orthorhombic CsHoZnSe3 (Cmcm) by r2SCAN+rVV10 shifted to the HSE06 gap => refractive index at 589 nm for light polarized along a 2.46, n_b(589 nm) 2.33, refractive index at 589 nm for light polarized along c 2.47
K2NaScAs2 (Ibam) by r2SCAN+rVV10 => c-axis hole mass m_h,c 0.59 m_e, m_h* (∥ a) 1.1 m_e
tetragonal LaPtGaAl2 (I4mm) by r²SCAN => bulk modulus B 100 GPa
tetragonal Cs2RbAu3 (P4/mmm) by r²SCAN => minimum Rb–Au interatomic distance 3.55 Å, minimum Cs–Au interatomic distance 3.69 Å
orthorhombic Ti3InO (Imma) by r²SCAN => plasma frequency 1.76 eV, rms Fermi velocity ⟨v_F²⟩^(1/2) 2.24 ×10⁵ m/s, λ × ρ_0 38.2 ×10⁻¹⁶ Ω m², minimum unscreened plasma frequency 1.04 eV, max. plasma freq. 2.44 eV, ρλ product along the best axis 23.2 ×10⁻¹⁶ Ω m²
orthorhombic ScZnSi (Pnma) by r²SCAN => unscreened Drude ħω_p 3.16 eV, lowest of the three principal unscreened plasma energies 2.94 eV, lowest plasmon frequency 15.74 eV, solar absorptivity of the opaque material 47 %, T_vis of a 10 nm film 26 %, spectral extent of optical hyperbolicity 0.00 eV
rhombohedral Cs2Ag2MgBr6 (R-3m) by r2SCAN+rVV10 => energy above the hull (EAH) 74 meV per atom, cohesive energy (E_coh) 3.02 eV/atom, theoretical density 4.48 g/cm^3
cubic HfMn4Sn (F-43m) by r²SCAN => plasma frequency 2.14 eV, rms Fermi velocity ⟨v_F²⟩^(1/2) 2.08 ×10⁵ m/s, λ × ρ_0 24.0 ×10⁻¹⁶ Ω m²